Computed values

Compound	Space group	Case	Functional	Remark	Result
cubic ZrSc₃ON₃	#217	ISPIN = 1	DFT (r2SCAN)	-	mass per unit volume 5.16 g/cm3; atomisation energy per atom 6.75 eV per atom; DOS at E_F 0.191 per eV per atom
tetragonal In₇MnAs₈S₃₂	#82	-	r2SCANh	the magnetic order is undecided	maximum on-site magnetic moment 3.75 μ_B; spontaneous magnetization 0.04 T
tetragonal Si₂BP	#122	-	r2SCAN+rVV10	-	E_f -0.2 eV per atom
tetragonal MgCu₂SiTe₄	#121	-	DFT (r2SCAN)	-	mass per unit volume 5.15 g/cm3; formation energy ΔE_cp relative to the most competing phases 24 meV atom⁻¹; atomisation energy per atom 3.25 eV per atom
μ-Fe₇W₆(0001) surface	-	-	the study of a molecule's splitting in DFT (RPBE, on a path from the gas that only a learned potential relaxed)	on the W side of (0001)	RPBE energy barrier for dissociative chemisorption of H₂(g) 0.00 eV
orthorhombic MgFe₂O₉P₂	#62	-	r2SCAN+U	-	E_f -2.3 eV per atom
ZnMnTi2O6	R3	-	r2SCAN+U	-	V/N 11 Å³ per atom
cubic Pt₆MnZr	#225	-	DFT (r2SCAN)	-	mass per unit volume 17.42 g/cm3; atomisation energy per atom 6.16 eV per atom